Calculated properties

Within r2SCAN, CsKU2O7 (P4/mmm) is found to have a mean Bader charge (Cs) of 0.91 e, a mean Bader charge (K) of 0.85 e, a mean Bader charge (U) of 3.00 e and a mean Bader charge (O) of -1.11 e.
Within r2SCAN+rVV10, C4H14Br2N2O (C2/c) is found to have a field gradient Vzz (O) of -14.5 ×10²¹ V/m², a field gradient's asymmetry (O) of 0.80, a quadrupole coupling size (O) of 9.00 MHz, a highest NQR line (O) of 2.46 MHz, a field gradient Vzz (N) of -2.16 ×10²¹ V/m² and a field gradient's asymmetry (N) of 0.88.
La2Pt3Sb (Fmmm) was studied in r2SCAN, where its states at the Fermi level equals 0.22 per eV per atom.
Within r2SCAN, hcp Pd (P6_3/mmc) is found to have a field gradient Vzz (Pd) of -1.84 ×10²¹ V/m², a field gradient's asymmetry (Pd) of 0.01, a quadrupole coupling size (Pd) of 29.3 MHz and a highest NQR line (Pd) of 8.79 MHz.